DFT results

- Ti2Nb4Ni9 (Cm): HSE12 density of states within about 0.4 eV of the Fermi level 0.511 states/eV per atom
- C2Hf2NZr (#164), Zr_Hf^{0} defect, 24-atom cell: mBEEF density of states within about 0.4 eV of the Fermi level 0.153 states/eV per atom
- Hf5GaSb3 (P63/mcm), Ge substituting for Ga, 1 in 4: HSE06 density of states within about 0.4 eV of the Fermi level 0.335 states/eV per atom
- GeNbSc (#139), v_Ge^{0} defect, 30-atom cell: SCAN density of states within about 0.4 eV of the Fermi level 0.836 states/eV per atom
- Co2NbRh (#123), Cu_Rh defect, 1 in 8: r2SCAN (remark: doubtful: the cells may differ in a second way, such as a distortion that only some of them made, so their differences needn't come from the stated change) density of states within about 0.4 eV of the Fermi level 0.765 states/eV per atom
- AgBRh4Sc2Zn (#107): HISS density of states within about 0.4 eV of the Fermi level 0.155 states/eV per atom, shear modulus (Hill average) 57.41 GPa, Young's modulus (Hill average) 154.6 GPa, highest zone-centre vibration of the computed cell 610.6 cm⁻¹, energy of mixing from Sc2Rh4Zn2B and Sc2Rh4Ag2B in the I4/mmm structure -11.62 meV/atom, Poisson's ratio (Hill average) 0.347
- Cu7P (#225): rMS-RPBEl density of states within about 0.4 eV of the Fermi level 0.285 states/eV per atom
- Ge4Pd3PtY2 (#21), Ni_Pd defect (5-fold site), 1 in 9: PBEsol density of states within about 0.4 eV of the Fermi level 0.497 states/eV per atom
- Ti3Nb13 (Amm2): HSE06 density of states within about 0.4 eV of the Fermi level 1.176 states/eV per atom
- BCSc2Ta (#5): r²SCAN+D3(BJ)-ATM density of states within about 0.4 eV of the Fermi level 0.488 states/eV per atom, energy of mixing from Sc2TaC2 and Sc2TaB2 in the C2/c structure -7.269 meV/atom
- MgPt4Zn3 (I4/mmm), Sn substituting for Zn (next to 4 Mg and 8 Pt), 1 in 15: r²SCAN+SOC (remark: doubtful) density of states within about 0.4 eV of the Fermi level 0.229 states/eV per atom
- hexagonal GaTe (P63/mmc), Bi substituting for Ga, 1 in 16: r²SCAN+D3(BJ) density of states within about 0.4 eV of the Fermi level 0.033 states/eV per atom
- Zr2AgS4 (I41/amd): r2SCAN density of states within about 0.4 eV of the Fermi level 0.392 states/eV per atom
- CoRuTaTi (#47): r2SCAN density of states within about 0.4 eV of the Fermi level 0.487 states/eV per atom, spin polarisation near the Fermi level 46.61 %, largest spin moment on one atom 1.627 μB
- O4TlW (#65): HSE06 density of states within about 0.4 eV of the Fermi level 0.216 states/eV per atom
- C4Ta2Ti3 (#12), Nb_Ta defect, 1 in 6: r²SCAN-L density of states within about 0.4 eV of the Fermi level 0.342 states/eV per atom
- ordered TaW0.5Mo0.5S4 (#44), As_S defect (site 4 of 4), 1 in 16: r²SCAN+D3(BJ) density of states within about 0.4 eV of the Fermi level 0.476 states/eV per atom
- CuNi3 (#123), Ag_Cu defect, 1 in 8: PBEsol density of states within about 0.4 eV of the Fermi level 1.273 states/eV per atom, spin polarisation near the Fermi level -56.39 %, net spin moment of the cell 13.34 μB, largest spin moment on one atom 0.641 μB
- AuRh3Zn4 (#47), Li_Zn defect (next to 4 Au and 4 Rh), 1 in 16: PBEsol density of states within about 0.4 eV of the Fermi level 0.418 states/eV per atom
- Ca4Pd3Rh (#123), Rh_Ca^{0} defect, 32-atom cell: PBEsol density of states within about 0.4 eV of the Fermi level 0.533 states/eV per atom
- Au2PdZn5 (#12): r2SCAN density of states within about 0.4 eV of the Fermi level 0.222 states/eV per atom
- MoTaW2 (#44), v_Mo^{0} defect, 36-atom cell: r2SCAN density of states within about 0.4 eV of the Fermi level 0.502 states/eV per atom
- Ni2Ru2W (#12): vdW-DF3-opt1 density of states within about 0.4 eV of the Fermi level 1.092 states/eV per atom
- Ag5Au7 (#12), Pb_Ag defect (next to 5 Ag and 7 Au), 1 in 15: r²SCAN+SOC density of states within about 0.4 eV of the Fermi level 0.270 states/eV per atom